Simulation summary

crystal  case  theory  remark  lower limit of log10 of the uptake rate on TiN(100) over that on SiO2 (150 °C)  lower limit of log10 of the uptake rate on TiN(100) over that on SiO2 (250 °C)  lower limit of log10 of the uptake rate on TiN(100) over that on SiO2 (350 °C)  upper limit of log10 of the uptake rate on TiN(100) over that on SiO2 (150 °C)  upper limit of log10 of the uptake rate on TiN(100) over that on SiO2 (250 °C)  upper limit of log10 of the uptake rate on TiN(100) over that on SiO2 (350 °C)
bare (100) face of TiN vs. amorphous SiO2 with 4.1 OH per nm²  initial uptake of tricarbonyl(trimethylenemethane)ruthenium after the inhibitor trichloro(propyl)silane (100 Pa; a layer with a one-molecule gap in each cell wherever it stays), precursor at 10 Pa  transition-state theory on rev-vdW-DF2//r²SCAN+rVV10 (no better than guessing on published processes)  this method missed its lab check on sticking probabilities; first steps on ideal surfaces, not a film's selectivity; one patch of a glass that a learned potential made; the limits are for a further step that takes 1 s or no time; the reference surface relaxed to a lower form; the slab has a lower form; this approach missed its lab check on selectivity; uptake on TiN(100) is rough  -1.5  -3.7  -5.0  2.8  4.3  5.5